[PBE0-D3(BJ)//ωB97X-D3(BJ)] post-reaction complex of the ligand exchange NbH3F2 + AlH3 → NbH4F + AlH2F in the gas phase, multiplicity: singlet (remark: not checked against measurements): enthalpy at 298 K relative to the separated reactants = -151.5 kJ/mol
[r²SCAN+rVV10] ferroelectric orthorhombic (Pca2_1) ZrO2 (001) film sandwiched between short-circuited SrO-terminated SrVO3(001) electrodes, 8-cation-plane film, cubic perovskite SrVO3 lattice-matched to the film, atomically abrupt single-domain model, cubic fluorite (Fm-3m) reference for P (remark: not checked against measurements; the electrode is strained by up to 6.3%; sensitive to spin): out-of-plane electric field in the film (negative if it opposes the polarization) = 3.3 MV/cm
[r²SCAN+rVV10 with HSE06 band edges + a polaron self-interaction correction] greenockite (cadmium sulfide), Au_Cd center, best-case growth conditions for incorporation, μ_Au = 0 eV and μ_Cd = -1.39 eV with the elemental standard states as zero (remark: not checked against measurements): formation energy with Fermi level at valence band top (charge 0) = 1.33 eV
[binary-encounter-Bethe (BEB) theory on G0W0 levels//ωB97X-D3(BJ)] gaseous Ni(CO)3, name: tricarbonylnickel (remark: not checked against measurements): total electron-impact ionization cross section at 10 eV = 0.354 Å², total electron-impact ionization cross section at 12 eV = 0.849 Å², total electron-impact ionization cross section at 15 eV = 1.51 Å², total electron-impact ionization cross section at 20 eV = 3.49 Å², total electron-impact ionization cross section at 30 eV = 7.27 Å², total electron-impact ionization cross section at 50 eV = 11.1 Å²
[LAK on r²SCAN geometries] amorphous In-Ga-Zn-O (In:Ga:Zn = 1:2:1), O atom (bonded to 1 In and 2 Ga; 3.12 Å from the defect) at an O vacancy holding one H (charge -1; as H on metal; the missing O was bonded to 1 In, 1 Ga and 1 Zn; nearest metals In at 1.6 Å, Zn at 1.9 Å, Ga at 2.1 Å, Ga at 3.1 Å and Ga at 3.3 Å) (remark: such values missed their lab check; a learned potential made the glass; it may ionize in a larger cell; metals trap two of the electrons, and in HSE06 such forms are almost never as stable as charge +1; includes a lasting rearrangement of the glass): quadrupole coupling C_Q of ¹⁷O = 4.85 MHz
[rev-vdW-DF2] Q³ α-cristobalite SiO2(101) surface (4.9 SiOH nm⁻²), band of the Si-O stretch of OH bonded to Si (mixed with the bend of OH bonded to Si; motion of the slab's own bonds; the higher in wavenumber of 2 such; 2 modes per cell) at the reacting site after the step O-H* + Hf(MeCp)2Me(OMe) → O-Hf(MeCp)2Me* + MeOH, in-plane cell area of 1.6 nm² (remark: such values missed their lab check in r2SCAN+rVV10; the product may have lower forms): harmonic wavenumber (intensity-weighted mean) = 948 cm-1
[transition-state theory with Eckart tunneling on CCSD(T)//ωB97X-D3(BJ)] gas-phase proton-transfer ligand exchange between RuOF4 and CH3CH(CH3)OH forming RuO(CH3CH(CH3)O)F3 + HF (remark: the same calculation in ωB97M-V missed its lab check on rates; overstated, as the saddle lies below the reactants; its basis overbinds saddles with such heavy atoms, so the barrier is probably too low): log10 of the rate constant in cm³ molecule⁻¹ s⁻¹ (100 °C, high-pressure limit) = -11.9, log10 of the rate constant in cm³ molecule⁻¹ s⁻¹ (200 °C, high-pressure limit) = -12.6, log10 of the rate constant in cm³ molecule⁻¹ s⁻¹ (300 °C, high-pressure limit) = -13.0, log10 of the rate constant in cm³ molecule⁻¹ s⁻¹ (400 °C, high-pressure limit) = -13.3
[r²SCAN ΔSCF] cadmium telluride, H_i-In_Cd complex, charge 0, atom: Te with 1 In at 2.83 Å and 3 Cd at 2.86 to 2.87 Å, 2.8 Å from the defect (remark: such values missed their lab check, which had only other elements): core-level Te 3d binding-energy shift (relative to the perfect crystal) = 0.09 eV, initial-state part of the Te 3d shift (relative to the perfect crystal) = 0.13 eV, final-state (screening) part of the Te 3d shift (relative to the perfect crystal) = -0.04 eV
[LAK on r²SCAN geometries] amorphous In2O3, In atom (bonded to 6 O; 3.85 Å from the defect) at an O vacancy holding one H (charge +1; as H on metal; the missing O was bonded to 4 In; nearest metals In at 2.2 Å, In at 2.3 Å, In at 2.3 Å, In at 2.6 Å and In at 3.9 Å) (remark: such values missed their lab check, which had only other elements; a learned potential made the glass): quadrupole coupling C_Q of ¹¹⁵In = 178 MHz
[HSE06 ΔSCF on r²SCAN geometries] 4H-silicon carbide in P63mc, Au_i center, 4H polytype, charge -1, on the Si site with 4 C at 1.88 to 1.89 Å, atom: Si with 3 C at 1.86 to 1.98 Å, 1 Au at 2.27 Å and 5 Si at 2.34 to 2.48 Å, part of the defect (remark: such values missed their lab check; the frozen core may make Si's shifts 10 to 20% too large): core-level Si 2p binding-energy shift (relative to the mean over Si's sites in the perfect crystal) = -0.82 eV
[r²SCAN+rVV10] substitutional Se at one S site next to a vacant S site in the same S plane of freestanding single-layer 2H-MoS2 (remark: a lower bound, as the guest's own compounds aren't counted; not checked against measurements): formation energy when neutral (Mo-rich, with Se from solid Se) = 0.54 eV, formation energy when neutral (S-rich, with Se from solid Se) = 3.32 eV
[HSE06 ΔSCF on r²SCAN+rVV10 geometries] clean (-111)-oriented monoclinic ZrO2 surface, surface Zr atom (bonded to 5 O, and to F of the adsorbate; 0.7 Å below the adsorbate-free surface's top heavy atom) beside the adsorbed product of the step WF5* → WF4* + F* (earlier: WF6 dissociates at its bond to F), coverage 0.75 × 10¹⁴ cm⁻² (remark: its lab check passed, but had no case like this; the product may have lower forms; less sure for a transition metal in a compound): core-level Zr 3d5/2 binding-energy shift (relative to the substrate's own line) = 0.01 eV